Computed values

When LaLuZrGa2 in F222 is calculated with OFR2 (remark: doubtful: it includes the strain energy of another functional's geometry), the energy of mixing from LaLu2Ga2 and LaZr2Ga2 in the I4/mmm structure is 37.01 meV/atom.